Calculated properties

Formula; Case; Method; Remark; Incorporation energy per atom at the most stable site (N2 gas reference) [eV]
additional N atom in a-Ta36Si14N50; averaged over structural models, ZPE neglected; DFT-r2SCAN; "not checked against measurements; the glass itself settled at a site, which makes this unsure; a cell of the glass isn't fully settled; a learned potential made the glass"; -1.80